Computed values

Within rev-vdW-DF2//r2SCAN+rVV10, the reaction pyrrole → NC4H4* + H* (by N-H scission) on W (110), bare (cell footprint 1.13 nm²) (remark: r2SCAN+rVV10 missed its lab check on barriers) is found to have an activation barrier (from the adsorbed state) of 1.03 eV and a transition-state energy (relative to the separated reactants) of -1.34 eV. Within r2SCAN with spin–orbit coupling + Boltzmann transport with a constant mean free path, Td-TaIrTe4 (r2SCAN-relaxed structure, a < b < c) (remark: the same calculation in r2SCAN missed its lab check; without dispersion, so weakly bound layers or chains may lie too far apart; its Fermi surface is small, so slight doping could change this greatly; a component's sign depends on the scattering that is assumed; so anisotropic that a polycrystal's value can lie far from the mean; numerically unsure, as it hardly conducts in one direction) is found to have an ordinary weak-field Hall coefficient at 295 K (negative if electron-like) (field along a) of 804 ×10⁻¹⁰ m³/C, an ordinary weak-field Hall coefficient at 295 K (negative if electron-like) (field along b) of 55.2 ×10⁻¹⁰ m³/C, an ordinary weak-field Hall coefficient at 295 K (negative if electron-like) (field along c) of -82.1 ×10⁻¹⁰ m³/C and an ordinary weak-field Hall coefficient at 295 K (negative if electron-like) (averaged over directions) of 259 ×10⁻¹⁰ m³/C. A Hf atom (bonded to 1 F at 1.91 Å and 7 O at 2.06 to 2.66 Å; bonded to the added F; 2.7 Å into the amorphous HfO2 from the interface) at an O dangling bond (backed by one Hf) with F in place of the O (charge 0; 1.3 Å into the amorphous HfO2 from the interface) in a stack of amorphous HfO2 film on a monolayer of WSe2 was studied in HSE06 ΔSCF on HSE06+D3(BJ) geometries (remark: atoms' shifts narrowly missed their lab check; one small model of the interface; the frozen core made Hf's shifts 21% too large in test molecules), where its core-level Hf 4f binding-energy shift (relative to the same atom without the defect) equals 0.35 eV. Within harmonic transition-state theory on RPBE//rev-vdW-DF2, the conversion of TiCl4* + H* to TiCl3* + HCl* on the Si termination of C49-TiSi2(021) (cell axes a < c < b) (remark: the surface itself rearranges; the path may rise further; only an estimate, as no saddle converged) is found to have a log10 of the backward rate constant in s⁻¹ (300 °C, per site at unit coverages) of 13.1. Within r2SCAN+rVV10, the reaction Ru(tmm)(CO)3 → C7H5O3Ru* + H* (by C-H scission; Ru(tmm)(CO)3 = tricarbonyl(trimethylenemethane)ruthenium) at a full inhibitor layer of butylphosphonic acid (bound by BuPO3H2 → PC4H10O3* + ½ H2; 5.7 per nm²), less one molecule per cell, on bare Ru(0001) (1.57 nm² cell) (remark: not checked against measurements; the reference layer relaxed to a lower form) is found to have a reaction energy (from the separated reactants to the adsorbed products) of 0.81 eV. gas-phase negative ion formation via e⁻ + SiH(NSi2H6) → Si(NSi2H6)⁻ + H was studied in CCSD(T)//ωB97X-D3(BJ) (remark: not checked against measurements), where its thermochemical threshold energy at 0 K equals 2.29 eV. Within LAK ΔSCF on r2SCAN geometries, a Ga atom (neighbours O at 1.87, 1.88, 1.93, 1.98 and 2.02 Å; nearest metal Ga at 2.82 Å; 2.64 Å from the defect) at interstitial H (charge +1; as a hydroxyl; nearest metals Ga at 2.5 Å, Ga at 2.6 Å, Ga at 2.9 Å, Ga at 3.0 Å and Ga at 3.3 Å) in a-Ga2O3 (remark: not checked against measurements; a learned potential made the glass; without the cell's charged background, about 0.2 eV higher per unit of positive charge) is found to have a core-level Ga 2p binding-energy shift (relative to its element's mean in the defect-free film) of 0.42 eV. Within scalar-relativistic r2SCAN, a two-atom system of uncharged Ca and V in free space (lowest electronic state found, classical scattering, repulsive part of the potential, vs. center-of-mass energy) (remark: not checked against measurements) is found to have a momentum-transfer cross section (at 100 eV) of 3.24 Å², a momentum-transfer cross section (at 300 eV) of 1.88 Å², a momentum-transfer cross section (at 1000 eV) of 0.965 Å² and a momentum-transfer cross section (at 3000 eV) of 0.450 Å². Within r2SCAN+rVV10, wurtzite-type AlN with strontium substituted on 8.33% and titanium on 8.33% of the cation sites (cell and ions relaxed to zero stress, one Al40Sr4Ti4N48 SQS cell, single ferroelectric domain) is found to have a clamped-ion piezoelectric constant e33 of -0.52 C/m², an internal-strain part of the piezoelectric constant e33 of 2.00 C/m² and a clamped-ion elastic constant C33 of 419 GPa. Within HSE06-D3//r2SCAN+rVV10, octafluorocyclobutane adsorbed on bare Si(100), with buckled dimers (p(2×2)) (coverage 0.85 per nm², reacted: split into C4F6 (unbound) and 2 × F (on Si), 2 C-F bonds opened) (remark: the same calculation in r2SCAN+rVV10 missed its lab check; other products may be lower) is found to have a reactive adsorption energy from the gas (negative if exothermic) of -4.20 eV. rock-salt TiN (space group Fm-3m) (r2SCAN structure) was studied in HSE06, where its mean Fermi velocity equals 9.33 ×10⁵ m/s. Within r2SCAN ΔSCF on r2SCAN+rVV10 geometries, an F atom (in F5Mo; bonded to Mo; one of 2 alike) of the adsorbed product of the step MoF6 → MoF5* + F* on bare α-Al2O3 (0001) substrate (coverage = 0.73/nm2) (remark: not checked against measurements; the product may have lower forms) is found to have an initial-state part of the F 1s shift (relative to F bonded to Mo in gaseous MoF6) of -1.77 eV.